Simulation summary

Sr6AuAs2N [P21/c], 197Au Mössbauer spectrum by r2SCAN+rVV10 => quadrupole splitting (Au) -5.17 mm/s, field gradient Vzz (Au) -48.5 ×10²¹ V/m², field gradient's asymmetry (Au) 0.17
pyrochlore Sc2Si2O7 [Fd-3m], Ni on Sc's site by r2SCAN with HSE06 band edges => unpaired electrons (charge -3) 0.00